Bi1 H1 O6 Se2 (space group Cmc2<sub>1</sub>), n-type conduction; HSE06 + SOC; thermopower at 900 K for a doping level of 1e+18 cm⁻³: -684 uV/K; thermopower at 900 K for a doping level of 1e+19 cm⁻³: -486 uV/K; thermopower at 900 K for a doping level of 1e+20 cm⁻³: -291 uV/K; thermopower at 900 K for a doping level of 1e+21 cm⁻³: -114 uV/K
TlBiTe2 (space group R-3m), holes; HSE06 + SOC; thermopower at 900 K for a doping level of 1e+18 cm⁻³: 1 uV/K; thermopower at 900 K for a doping level of 1e+19 cm⁻³: 40 uV/K; thermopower at 900 K for a doping level of 1e+20 cm⁻³: 172 uV/K; thermopower at 900 K for a doping level of 1e+21 cm⁻³: 104 uV/K
MgGe2O5 (space group C2/c), holes; r2SCAN + SOC; thermopower at 900 K for a doping level of 1e+18 cm⁻³: 826 uV/K; thermopower at 900 K for a doping level of 1e+19 cm⁻³: 628 uV/K; thermopower at 900 K for a doping level of 1e+20 cm⁻³: 430 uV/K; thermopower at 900 K for a doping level of 1e+21 cm⁻³: 233 uV/K
Ca2TiSnSi2O10 (space group P-1), electrons; HSE06 + SOC; thermopower at 900 K for a doping level of 1e+18 cm⁻³: -792 uV/K; thermopower at 900 K for a doping level of 1e+19 cm⁻³: -594 uV/K; thermopower at 900 K for a doping level of 1e+20 cm⁻³: -395 uV/K; thermopower at 900 K for a doping level of 1e+21 cm⁻³: -191 uV/K